DFT results

r²SCAN predicts that GdScUO6 (Pmmn) has a calculated density of 8.24 g/cm^3, a decomposition energy (negative if stable) of 29 meV atom⁻¹ and an atomisation energy per atom of 7.01 eV per atom.

r²SCAN predicts that hexagonal Ga3La2Ge (P-6m2, No. 187) has a calculated density of 6.58 g/cm^3, a decomposition energy (negative if stable) of 15 meV atom⁻¹, an atomisation energy per atom of 4.21 eV per atom and a N(EF) of 0.41 per eV per atom.

r2SCAN+U gives NbV2O6 (C2/m) a mean atomic volume of 12.4 Å^3/atom.

r2SCAN+rVV10 predicts that monoclinic Sc5Pd6Te18 (C2/m, No. 12) (without spin polarization) has a calculated band gap Eg of 0.00 eV.

r2SCAN+rVV10 predicts that TbInZrS5 (P21/c) has an E_f of -1.62 eV per atom.

r2SCAN+rVV10 gives tetragonal AlMg2CuTe4 (I-42m, No. 121) a calculated density of 4.48 g/cm^3, a decomposition energy (negative if stable) of 26 meV atom⁻¹ and an atomisation energy per atom of 3.38 eV per atom.

r²SCAN gives tetragonal Al2Be3Rh4Co2 (I4mm, No. 107) a maximum local magnetic moment of 1.96 μB, a magnetization of 0.00 T, a magnitude of the spin polarization at the Fermi level of 0.00 % and a magnetic energy difference ΔE = E_other − EFM (lowest-energy other order) of -4 meV per magnetic atom.

r²SCAN predicts that tetragonal W7Ge3 (P4/mmm, No. 123) has a mean atomic volume of 16.4 Å^3/atom.

r²SCAN gives monoclinic GaTa3BaN (P21, No. 4) a calculated band gap Eg of 0.00 eV.

r²SCAN gives a monoclinic MoV8Ge(10-2) slab (P2/m, No. 10) a γ_surf of 2.44 J/m^2.

r²SCAN gives monoclinic Ca5P8 (C2/m, No. 12) a magnetization M of 0.00 μ_B/atom.

r2SCAN+rVV10 predicts that monoclinic IrAsO5 (C2/m, No. 12) (remark: the magnetic order is undecided) has a magnetization M of 0.28 μ_B/atom.